crystal, symmetry, case, functional, remark, highest optical phonon frequency at Γ [cm^-1]
rhombohedral Ga3AlAs2Sb2, "R3m, rhombohedral", -2% strain applied along the [1-100] axis, PBEsol, without LO-TO splitting, 357
tetragonal HfTiCN, "I41md, tetragonal", -, HSE06, without LO-TO splitting, 693
Cu2HgPbS4, I-42m, at 1 GPa, SevenNet-0 (machine-learned potential), without LO-TO splitting, 266
tetragonal RhCu2In, "P4/mmm, tetragonal", -1.2% strain applied along the [001] axis, SevenNet-l3i5 (machine-learned potential), without LO-TO splitting, 196
tetragonal GaSbSe4, "P-42c, tetragonal", using the GaPSe4 cell parameters, HSE06+D3, without LO-TO splitting, 318
ZrRhPdCu, Pmmm, -, PBEsol, without LO-TO splitting, 221
trigonal Ir2Ni, "P-3m1, trigonal", -2% strain applied along the [11-20] axis, PBEsol, without LO-TO splitting, 268
trigonal AgCuF6, "P312, trigonal", shear strain of +3.6% between the [11-20] and [1-100] directions, PET-OMat-S (machine-learned potential), without LO-TO splitting, 475
HfTiB4, Pmmm, -, SevenNet-l3i5 (machine-learned potential), without LO-TO splitting, 891
orthorhombic Mg2Ni4AsP3, "Amm2, orthorhombic", shear strain of +5.4% between the [100] and [001] directions, PBEsol, without LO-TO splitting, 491
tetragonal magnesium thioaluminate (MgAl2S4), "P-42m, tetragonal", -, r2SCAN, without LO-TO splitting, 491
hexagonal Ti2HfC, "P63/mmc, hexagonal", -, HSE06, without LO-TO splitting, 618
cubic Ru3Si, "Fm-3m, cubic", -, r2SCAN, without LO-TO splitting, 247
hexagonal barium telluride (BaTe), "P63/mmc, hexagonal", P = 1.5 GPa, PBEsol, without LO-TO splitting, 126
monoclinic GeSe2O6, "P21/c, monoclinic", under biaxial strain of +0.5% in the (100) plane, PBEsol, without LO-TO splitting, 814
trigonal Pb4Cd2Se5Te, "P-3m1, trigonal", under biaxial strain of +1.5% in the (0001) plane, r2SCAN, without LO-TO splitting, 150